Computed values

Formula  Functional  Remark  Result
glassy Al-Si-Ba-O-N (cation ratio Al:Si:Ba = 41:32:27, N/(N+O) = 0.19)  r²SCAN+rVV10  a learned potential made the glass; this method failed its lab check; its conductivities tend to be low  Allen-Feldman thermal conductivity (600 K) 0.831 W/(m K)
glassy Si-La-O-N (cation ratio Si:La = 92:8, N/(N+O) = 0.65)  r²SCAN+rVV10  a learned potential made the glass; this method failed its lab check; its conductivities tend to be low  Allen-Feldman thermal conductivity (100 K) 0.402 W/(m K); Allen-Feldman thermal conductivity (150 K) 0.648 W/(m K); Allen-Feldman thermal conductivity (200 K) 0.839 W/(m K); Allen-Feldman thermal conductivity (250 K) 0.983 W/(m K); Allen-Feldman thermal conductivity (400 K) 1.24 W/(m K); Allen-Feldman thermal conductivity (500 K) 1.33 W/(m K)
glassy As–Te–Se (12 at.% As, 50 at.% Te and 38 at.% Se)  r²SCAN+rVV10  a learned potential made the glass; this method failed its lab check; its conductivities tend to be low  Allen-Feldman thermal conductivity (100 K) 0.129 W/(m K); Allen-Feldman thermal conductivity (150 K) 0.133 W/(m K); Allen-Feldman thermal conductivity (200 K) 0.135 W/(m K); Allen-Feldman thermal conductivity (250 K) 0.136 W/(m K); Allen-Feldman thermal conductivity (400 K) 0.137 W/(m K); Allen-Feldman thermal conductivity (500 K) 0.137 W/(m K)
glassy Ge–Sb–Te–Se (42 at.% Ge, 24 at.% Sb, 11 at.% Te and 23 at.% Se)  r²SCAN+rVV10  a learned potential made the glass; this method failed its lab check; its conductivities tend to be low  Allen-Feldman thermal conductivity (100 K) 0.158 W/(m K); Allen-Feldman thermal conductivity (150 K) 0.167 W/(m K); Allen-Feldman thermal conductivity (200 K) 0.171 W/(m K); Allen-Feldman thermal conductivity (250 K) 0.173 W/(m K); Allen-Feldman thermal conductivity (400 K) 0.175 W/(m K); Allen-Feldman thermal conductivity (500 K) 0.175 W/(m K)
amorphous Ge35As28Se37  r²SCAN+rVV10  a learned potential made the glass; this method failed its lab check; its conductivities tend to be low  Allen-Feldman thermal conductivity (100 K) 0.161 W/(m K); Allen-Feldman thermal conductivity (150 K) 0.173 W/(m K); Allen-Feldman thermal conductivity (200 K) 0.178 W/(m K); Allen-Feldman thermal conductivity (250 K) 0.180 W/(m K); Allen-Feldman thermal conductivity (400 K) 0.183 W/(m K); Allen-Feldman thermal conductivity (500 K) 0.184 W/(m K)
glassy Ta0.5La0.25Nb0.25Ox  r²SCAN+rVV10  a learned potential made the glass; this method failed its lab check; its conductivities tend to be low  Allen-Feldman thermal conductivity (600 K) 0.774 W/(m K)
amorphous Si25Te75  r²SCAN+rVV10  a learned potential made the glass; this method failed its lab check; its conductivities tend to be low  Allen-Feldman thermal conductivity (600 K) 0.112 W/(m K)
amorphous In54Sn40Si6 oxide  r²SCAN+rVV10  a learned potential made the glass; this method failed its lab check; its conductivities tend to be low  Allen-Feldman thermal conductivity (600 K) 0.870 W/(m K)
glassy SiMgOx (Si:Mg = 95:5)  r²SCAN+rVV10  a learned potential made the glass; this method failed its lab check; its conductivities tend to be low  Allen-Feldman thermal conductivity (100 K) 0.481 W/(m K); Allen-Feldman thermal conductivity (150 K) 0.669 W/(m K); Allen-Feldman thermal conductivity (200 K) 0.799 W/(m K); Allen-Feldman thermal conductivity (250 K) 0.894 W/(m K); Allen-Feldman thermal conductivity (400 K) 1.06 W/(m K); Allen-Feldman thermal conductivity (500 K) 1.12 W/(m K)
glassy SiCNH (atomic ratio Si:C:N:H = 24:46:11:19, 2.777 g/cc)  r²SCAN+rVV10  a learned potential made the glass; this method failed its lab check; its conductivities tend to be low  Allen-Feldman thermal conductivity (600 K) 1.55 W/(m K)
glassy Ge–Te–S (47 at.% Ge, 24 at.% Te and 29 at.% S)  r²SCAN+rVV10  a learned potential made the glass; this method failed its lab check; its conductivities tend to be low  Allen-Feldman thermal conductivity (600 K) 0.190 W/(m K)
amorphous In84Zn16 oxide  r²SCAN+rVV10  a learned potential made the glass; this method failed its lab check; its conductivities tend to be low  Allen-Feldman thermal conductivity (600 K) 0.885 W/(m K)